Simulation summary

Compound & Space group & Case & Method & Remark & Result \\
\hline
reaction Ir(acac)(CO)2* + O* → Ir(CH3C(O)CC(CH3)O)(CO)2* + OH* on Ir(111) & - & acac: acetylacetonate & rev-vdW-DF2 & this method puts whole depositions too far uphill & reaction energy (each species adsorbed separately) 0.04 eV \\
Pt(111) with one top-layer Pt atom replaced by Mg & - & - & r2SCAN+rVV10 on rescaled rev-vdW-DF2 geometries & the same calculation in rev-vdW-DF2 missed its lab check on pure metals & substitution energy (Mg taken from solid Mg, Pt returned to solid Pt) -2.49 eV; segregation energy (from the like site 4.6 Å deep, negative if this site is favored) 0.20 eV \\
quartz (SiO2) & P3221 & C at an interstitial site, charge -1, spin 1/2, about C1 symmetry, nucleus: O with 1 C at 1.33 Å and 1 Si at 1.84 Å, part of the defect, 1.33 Å from the atom with the most spin & HSE06 & - & principal ¹⁷O hyperfine value (smallest in size) 0.41 MHz; principal ¹⁷O hyperfine value (middle in size) 2.01 MHz; principal ¹⁷O hyperfine value (largest in size) -110 MHz; core-polarization part of the isotropic ¹⁷O hyperfine coupling 29.4 MHz \\
bilayer of α-In2Se3 (fourfold side down) on α-In2Se3 (fourfold side up) midway between AcBbA BcCaB and AcBbA CaAbC stacking & - & in-plane lattice strained +4% along both axes, site letters run upward, cations lowercase and anions uppercase & r2SCAN+rVV10 & not checked against measurements & energy relative to AcBbA BcCaB stacking 27.34 meV per unit cell; interlayer spacing between the facing atomic planes 3.204 Å \\
amorphous Ta2O5 film surface with an areal OH density of 4.7/nm² & - & reaction O-H* + Mo(NtBu)2(NMe2)2 → O-Mo(NtBu)2(NMe2)* + HNMe2 (Mo(NtBu)2(NMe2)2 = bis(tert-butylimido)bis(dimethylamido)molybdenum), 1.27 nm² of surface per supercell & r2SCAN+rVV10 & one patch of a glass that a learned potential made; the slab has a lower form & length of the new Mo-O bond in the product 1.95 Å \\
MoOF4* + B* → MoOF3* + BF* on Mo(110) predosed to 23.2 B per nm² & - & slab area 1.12 × 10⁻¹⁴ cm² per cell & optB88-vdW//rev-vdW-DF2 & the same calculation in rev-vdW-DF2 missed its lab check on clean surfaces' barriers; the barrier may be too high, as the path starts above the reactants' lowest state; the barrier may be too low, as DFT didn't follow the whole path; DFT didn't follow the whole path & activation barrier from the separately adsorbed reactants 0.69 eV \\
a-In–Ga–Zn–O with cation ratio In:Ga:Zn = 1:1:4 & - & Zn atom (bonded to 4 O; 2.73 Å from the defect) at interstitial H (charge +1; as a hydroxyl; nearest metals Zn at 2.4 Å, Ga at 2.5 Å, Zn at 2.7 Å, Zn at 2.7 Å and Zn at 2.7 Å) & r2SCAN & not checked against measurements; a learned potential made the glass; includes a lasting rearrangement of the glass; without the cell's charged background, about 0.2 eV higher per unit of positive charge; with the core hole its sign may differ & initial-state Zn 1s binding-energy shift (relative to its element's mean in the defect-free film) 0.45 eV; initial-state Zn 1s binding-energy shift (relative to the same atom without the defect) 0.04 eV \\
slab model of the monoclinic ZrO2 (110) surface (P21/c, free-standing, 8 cation layers) & - & under -1.5% biaxial strain, clean surfaces & r2SCAN+rVV10 & this method missed its lab check & change from the bulk in the spacing between cation layers 1 and 2 (counted from the surface, mean of both faces) -15.6 %; change from the bulk in the spacing between cation layers 2 and 3 (counted from the surface, mean of both faces) 7.6 %; change from the bulk in the spacing between cation layers 3 and 4 (counted from the surface, mean of both faces) -5.1 %; change from the bulk in the spacing between cation layers 4 and 5 (counted from the surface, mean of both faces) 3.3 % \\
an isolated pair of neutral Na and S atoms & - & lowest electronic state found, relative to the separate atoms & scalar-relativistic Hartree-Fock & not checked against measurements & interaction energy (0.4 Å apart) 853.6 eV; interaction energy (0.45 Å apart) 656.3 eV; interaction energy (0.5 Å apart) 507.7 eV; interaction energy (0.6 Å apart) 286.0 eV; interaction energy (0.7 Å apart) 165.8 eV; interaction energy (0.8 Å apart) 101.0 eV \\
4H-SiC & P63mc & Ag substitutional on Si, at a hexagonal (h) Si lattice site, total spin moment 3 μB in the 0 charge state and 2 μB in the -1 charge state & HSE06 + one-dimensional multiphonon theory & the spin is unsure; from an extrapolated curve; other routes probably dominate; such values missed their lab check badly, and real capture can be far faster & direct multiphonon capture cross-section at 300 K (electron capture at charge 0) 1.2e-23 cm²; direct multiphonon capture cross-section at 150 K (electron capture at charge 0) 6.7e-24 cm²; direct multiphonon capture cross-section at 450 K (electron capture at charge 0) 3.7e-23 cm²; direct multiphonon capture coefficient at 300 K (electron capture at charge 0) 2.3e-16 cm³/s; activation energy of the capture cross-section near 300 K (electron capture at charge 0) 0.05 eV \\
free pair of neutral beryllium and lead atoms & - & lowest state found, referenced to the free atoms & scalar-relativistic CCSD(T) & not checked against measurements & interaction energy (0.7 Å apart) 205.1 eV \\
plasma-free ALD of Rh metal on Rh(211) with [RhCl(CO)2]2 and Si2H6 & - & doses: 10 Pa for 2 s then 100 Pa for 10 s, with 5 s purges & a mean-field microkinetic model on optB88-vdW//rev-vdW-DF2 (worse than guessing on published processes) & this model missed its lab check; every site acts as a step edge in the model; the model has no sink for the precursor's carbon, so any that stays limits growth; some by-products' volatility is assumed; saturation is unsure, as dense layers rebuild the surface; unlimited, CVD-like growth from an endless supply of gas, with solid Rh2Si favoured & net Rh growth per cycle (100 °C) 42 atoms/nm² \\